Simulation summary

## chromium monoboride (010)/beryllium sulfide (110) contact
r2SCAN+rVV10 with HSE06 band edges results
remark: this method failed a lab check: a barrier's change between two metals on one substrate
electron Schottky barrier: 1.61 eV
hole Schottky barrier: 2.46 eV

## sodium chloride (100) grown on calcium sulfide (100)
r2SCAN+rVV10 with HSE06 band edges results
hole barrier from NaCl into CaS: -2.65 eV
electron barrier from CaS into NaCl: 0.637 eV

## titanium disulfide (0001)/indium fluoride (01-12)
r2SCAN+rVV10 results
W_sep: 0.274 J m-2
shortest distance across the interface: 2.98 Å
interface dipole potential: -0.151 eV

## cobalt monoboride (210)/molybdenum trioxide (100)
r2SCAN+rVV10 results
remark: this method failed a lab check: work of separation
W_sep: 1.09 J m-2

## interface of indium arsenide with aluminum antimonide, strained to AlAs₀.₂₅Sb₀.₇₅ (001)
HSE06 with spin–orbit coupling results
electron barrier from InAs into AlSb: 1.29 eV
hole barrier from InAs into AlSb: -0.250 eV
calculated Eg(InAs): 0.307 eV
calculated Eg(AlSb): 1.34 eV
experimental value: the interface of AlSb with InAs: conduction band offset = 1.35 eV (in size), valence band offset = 0.18 eV (AlSb's edge is the higher, (001) face)

## HgCdS2 (space group I-42d)
an optimally tuned hybrid (PBE-based, with a spin-orbit correction) results
calculated optimally tuned hybrid-functional separation between the lowest direct gap and the fundamental gap: 0.00 eV

## Zr₃ReOsSi₂ (space group I4₁md)
DFT (r2SCAN) results
B0: 186 GPa

## baddeleyite-structured zirconia(001) covered by iridium(001)
r2SCAN+rVV10 results
remark: this method failed a lab check: a work of adhesion's change between two substrates
W_sep: 1.87 J m-2
work of adhesion (capped at twice the metal surface energy): 1.87 J m-2
Young–Dupré contact angle: 118 °

## zirconium(10-10)/lutetium monosulfide (100), coincidence cell 2
r2SCAN+rVV10 results
W_sep: 2.18 J m-2
shortest distance across the interface: 2.58 Å
contact potential difference (CPD): 1.41 eV

## 4H silicon carbide (0001)B/aluminum nitride (0001)A, coincidence cell 3
r2SCAN+rVV10 results
W_sep: 7.08 J m-2
shortest distance across the interface: 1.91 Å
interface dipole potential: 0.534 eV

## Fm-3m NaBr(100) on I-4 ZnIn2Se4(001), fit 2
r2SCAN+rVV10 results
W_sep: 0.446 J m-2
shortest distance across the interface: 2.84 Å
interface dipole potential: -0.765 eV

## bismuth oxyiodide (001) grown on tellurium dioxide (100)
r2SCAN+rVV10 with HSE06 band edges results
hole barrier from BiOI into TeO₂: -0.388 eV
electron barrier from TeO₂ into BiOI: -2.50 eV